First-principles data

Q: What does TASK give for Be₂Zn₃Se₃Te₂ [No. 8]?
A: The calculated smallest direct gap is 3.064 eV.

Task: estimate the HSE result for ordered SrSb₁.₅As₀.₅P [No. 1].
Answer: calculated smallest direct gap 0.856 eV